Relaxed structures from a DFT study of these cases:
- a 2-atom Zn cluster on monolayer MoTe2
- a single Zn adatom on monolayer MoTe2
- a 3-atom Zn cluster on monolayer MoTe2
- a 4-atom Zn cluster on monolayer MoTe2
- a 5-atom Zn cluster on monolayer MoTe2
- a 6-atom Zn cluster on monolayer MoTe2

They can include metastable forms and reference structures, such as a clean host or a free molecule. Learned potentials proposed many of the starting structures, and made any amorphous part.

A slab (Mo16Te32Zn6), relaxed in rev-vdW-DF2:
54
Lattice="14.1524 0 0 7.0762 12.2564 0 0 0 22.0907" pbc="T T F"
Te 1.767 1.024 1.978
Te 5.302 1.021 1.969
Te 8.847 1.019 1.977
Te 12.385 1.025 1.976
Te 3.533 4.091 1.981
Te 7.078 4.088 1.992
Te 10.621 4.088 1.98
Te 14.15 4.088 1.986
Te 5.305 7.148 1.987
Te 12.385 7.149 1.989
Te 15.927 7.15 2.002
Te 8.845 7.154 1.975
Te 7.073 10.212 1.983
Te 10.616 10.212 1.978
Te 14.153 10.206 1.981
Te 17.689 10.208 1.981
Mo 3.537 -0.001 3.785
Mo 14.151 0.003 3.787
Mo 5.29 3.056 3.785
Mo 8.863 3.061 3.789
Mo 12.384 3.061 3.795
Mo 15.92 3.066 3.791
Mo 3.548 6.121 3.808
Mo 7.083 6.146 3.795
Mo 10.605 6.132 3.79
Mo 14.152 6.125 3.802
Mo 8.848 9.193 3.788
Mo 12.383 9.195 3.795
Mo 15.922 9.201 3.803
Mo 19.455 9.191 3.794
Mo 14.142 12.252 3.781
Mo 17.699 12.251 3.785
Te 1.768 1.019 5.598
Te 5.302 1.018 5.602
Te 8.842 1.01 5.574
Te 12.384 1.019 5.607
Te 3.539 4.075 5.612
Te 7.076 4.078 5.577
Te 10.619 4.09 5.609
Te 14.153 4.082 5.609
Te 5.315 7.152 5.616
Te 8.847 7.155 5.61
Te 12.378 7.151 5.605
Te 15.923 7.151 5.61
Te 7.078 10.217 5.598
Te 10.612 10.218 5.601
Te 14.148 10.221 5.609
Te 17.694 10.22 5.612
Zn 8.505 4.918 8.38
Zn 5.786 4.724 8.485
Zn 9.998 2.326 8.592
Zn 7.167 2.408 8.706
Zn 8.562 0.085 8.988
Zn 8.665 2.153 11.064
